DFT results

| formula | system | method | remark | shortest bond length Sn-Cl [Å] | longest bond length Sn-Cl [Å] | bond length Sn-Si (to the surface) [Å] | height above the adsorbate-free surface's top heavy atom [Å] |
|---|---|---|---|---|---|---|---|
| uncovered (111) face of CoSi₂ with a terminal silicon–cobalt–silicon trilayer | Sn atom (bonded to 2 Cl, and to Si of the surface) of intact adsorbed SnCl4, adsorption density 0.91 nm⁻² | r2SCAN+rVV10 | partly dissociated, with a bond stretched by over 18%; at best metastable, as a reacted form is lower | 2.34 | 2.35 | 2.63 | 2.5 |